{"compound": "sodium antimonate", "space_group": "No. 227", "method": "r²SCAN", "formation energy from the elements [eV/atom]": -1.75}
{"compound": "tantalum diphosphide", "space_group": "No. 12", "method": "r²SCAN", "formation energy from the elements [eV/atom]": -0.75}
{"compound": "BaOs2B2", "space_group": "Fddd", "method": "r²SCAN", "formation energy from the elements [eV/atom]": -0.12}
{"compound": "α-Pd3Nb", "method": "GGA-PBE", "formation energy from the elements [eV/atom]": -0.44}